Calculations on Ir3RhFe4 in Pmmm, #47 with r2SCAN meta-GGA yield a shear modulus of 94.6 GPa, a Young's modulus of 252 GPa, a Poisson's coefficient ν of 0.33, a calculated density of 14.1 g/cm3, a modulus of hydrostatic compression of 247 GPa and a universal anisotropy index A^U of 2.5.
With r2SCAN meta-GGA, we obtain for BaRh(BO3)2 in R-3 a Bader volume averaged over Ba sites of 24.3 Å3, a Bader volume averaged over Rh sites of 10.8 Å3, a Bader volume averaged over B sites of 1.7 Å3 and a Bader volume averaged over O sites of 14.2 Å3.
With r2SCAN meta-GGA, we obtain for Al4RhCo3 in P4/mmm, #123 a free-carrier plasma frequency of 4.05 eV, a root-mean-square Fermi velocity of 5.73 ×10⁵ m/s, a ρλ of 18.2 ×10⁻¹⁶ Ω m², a plasma frequency along the direction where it is lowest of 3.07 eV, a maximum plasma frequency of 4.46 eV and an electrical resistivity times electron mean free path (ρ·λ) for transport along the best axis of 14.4 ×10⁻¹⁶ Ω m².
With r2SCAN+rVV10, we obtain for Cs2SeBr4 in I4/mmm, #139 an atomic volume of 41.2 Å3/atom.
Calculations on Au5Ag6Cu in Immm, #71 with r2SCAN meta-GGA yield a Cu 3d projected DOS at the Fermi level (states/eV per Cu atom) of 0.10, an Ag 4d projected DOS at the Fermi level (states/eV per Ag atom) of 0.041 and an Au 5d projected DOS at the Fermi level (states/eV per Au atom) of 0.078.
Calculations on C9H12ClN3O3Zn in P-1 with r2SCAN+rVV10 yield a mean net atomic charge of N from Bader analysis of -1.03 e, a mean net atomic charge of H from Bader analysis of 0.21 e, a mean net atomic charge of Zn from Bader analysis of 1.33 e, a mean net atomic charge of C from Bader analysis of 0.40 e, a mean net atomic charge of O from Bader analysis of -1.24 e and a mean net atomic charge of Cl from Bader analysis of -0.69 e.
With r2SCAN meta-GGA, we obtain for CuPd2Mg in Fm-3m, #225 a free-carrier plasma frequency of 5.77 eV, a root-mean-square Fermi velocity of 10.2 ×10⁵ m/s and a ρλ of 15.2 ×10⁻¹⁶ Ω m².
With r2SCAN meta-GGA, we obtain for Au2ScLa in P4/mmm, #123 a DOS at E_F of 0.66 per eV per atom.
Calculations on La2Zn4In3Ga in P-4m2 with r2SCAN meta-GGA yield a free-carrier plasma frequency of 4.67 eV, a root-mean-square Fermi velocity of 7.83 ×10⁵ m/s, a ρλ of 18.3 ×10⁻¹⁶ Ω m², a plasma frequency along the direction where it is lowest of 4.03 eV, a maximum plasma frequency of 4.96 eV and an electrical resistivity times electron mean free path (ρ·λ) for transport along the best axis of 16.7 ×10⁻¹⁶ Ω m².
With r2SCAN+rVV10 shifted to the HSE06 gap, we obtain for Cd3Rb4Br10 in I4/mmm, #139 a calculated absorption onset relative to the band gap of 0.57 eV, a threshold energy for direct absorption of 10 per micrometer of 5.06 eV, a coefficient of direct absorption for 589 nm light of 0.00 per μm and an ideal solar cell efficiency η (thickness L = 0.5 μm, direct absorption) of 3.9 %.
With r2SCAN meta-GGA, we obtain for IrYAs in P-62m, #189 a N(E_F) including spin-orbit coupling of 0.37 per eV per atom.
Calculations on V2HgTe4 in C2/m, #12 with r2SCAN+rVV10 yield a DOS at E_F of 0.40 per eV per atom.
Calculations on NiFeCrO4 in P21 with r2SCAN+U shifted to the HSE06 gap yield a zero-frequency electronic refractive index of 2.17, an electronic dielectric constant of 4.73, a n(589 nm) of 2.26, a zero-frequency electronic birefringence Δn(0) of 0.013, a birefringence Δn at 589 nm of 0.021 and an Abbe number of 16.
Calculations on BaP in C2/m, #12 with r2SCAN+rVV10 yield a mean net atomic charge of Ba from Bader analysis of 1.26 e and a mean net atomic charge of P from Bader analysis of -1.26 e.
With r2SCAN meta-GGA, we obtain for GaPtSc4O in Cmcm, #63 a Sc 3d projected DOS at the Fermi level (states/eV per Sc atom) of 0.76, a Pt 5d projected DOS at the Fermi level (states/eV per Pt atom) of 0.13, a Ga 4s projected DOS at the Fermi level (states/eV per Ga atom) of 0.012, a Ga 4p projected DOS at the Fermi level (states/eV per Ga atom) of 0.20 and an O 2p projected DOS at the Fermi level (states/eV per O atom) of 0.018.
With r2SCAN shifted to the HSE06 gap, we obtain for NH4Sb4F13 in I-4, #82 a zero-frequency electronic refractive index of 1.64, an electronic dielectric constant of 2.69, a n(589 nm) of 1.66, a zero-frequency electronic birefringence Δn(0) of 0.026, a birefringence Δn at 589 nm of 0.029 and an Abbe number of 40.
Calculations on Ni2TiCa in P4/mmm, #123 with r2SCAN meta-GGA yield a V_zz(Ca) of -4.90 ×10²¹ V/m², a Ca-site field-gradient asymmetry parameter of 0.00, an abs(C_Q) for Ca of 4.83 MHz, a highest zero-field quadrupole resonance frequency of the Ca nuclei of 1.04 MHz, a V_zz(Ti) of 3.51 ×10²¹ V/m² and a Ti-site field-gradient asymmetry parameter of 0.00.
With r2SCAN meta-GGA, we obtain for AlMn3C in Pm-3m, #221 a shear modulus of 78.0 GPa, a Young's modulus of 192 GPa, a Poisson's coefficient ν of 0.23, a calculated density of 5.46 g/cm3, a modulus of hydrostatic compression of 118 GPa and a universal anisotropy index A^U of 0.39.
Calculations on CaScSb in I4/mmm with r2SCAN+rVV10 yield a formation enthalpy of -1.01 eV per atom.
Calculations on Ac2TlNaTe4 in P2/m, #10 with r2SCAN+rVV10 yield a NN Ac–Te separation of 3.31 Å, a NN Na–Te separation of 3.39 Å and a NN Tl–Te separation of 3.43 Å.
Calculations on In2Sr6N in Fm-3m, #225 with r2SCAN meta-GGA yield a NN Sr–N separation of 2.55 Å and a NN Sr–In separation of 3.80 Å.
Calculations on PuAuKSe3 in Cmcm, #63 with r2SCAN+rVV10 yield a mean net atomic charge of K from Bader analysis of 0.82 e, a mean net atomic charge of Au from Bader analysis of -0.17 e, a mean net atomic charge of Pu from Bader analysis of 1.79 e and a mean net atomic charge of Se from Bader analysis of -0.81 e.
Calculations on TiScGe in P-62m, #189 with r2SCAN meta-GGA yield a DOS at E_F of 0.55 per eV per atom.
Calculations on K2SeCl2F4 in I4/mmm, #139 with HSE06 hybrid DFT yield a calculated bandgap of 3.61 eV.